First-principles data

Compound & Method & Valence-band offset (CuRhO2 minus ZnAl2Te4) [eV] & Conduction-band offset (CuRhO2 minus ZnAl2Te4) [eV] \\
\hline
R-3m CuRhO2(01-12) deposited on I-4 ZnAl2Te4(001), coincidence cell 3 & r2SCAN+rVV10 with HSE06 band edges & -0.421 & -0.326 \\